At the DD-r²SCAN level, the Ti–Mg complex (Ti_Hf–Mg_Hf) in baddeleyite-type hafnium(IV) oxide (net spin 0 μB at charge -2 and 1 μB at charge -3) (remark: the pair isn't bound at some charges; such values missed their lab check) shows a classical (Franck-Condon) emission energy for radiative electron capture at charge -2 of 0.77 eV and a vertical defect-to-conduction-band transition energy, initial charge -3 of 2.98 eV.

At the r²SCAN+rVV10 level, a lone H adatom on the dehydroxylated, siloxane-reconstructed α-quartz SiO₂(0001) surface shows a nearest-neighbour distance to O at the saddle point for the most facile hop of 2.98 angstrom, an adatom height at the transition state of the easiest hop, relative to the clean surface's outermost atom of 2.66 angstrom, a Bader charge at the saddle point for the most favorable hop of 0.01 e and a Hirshfeld spin moment (absolute value) of the diffusing adatom at the top of the lowest hopping barrier of 0.94 Bohr magnetons.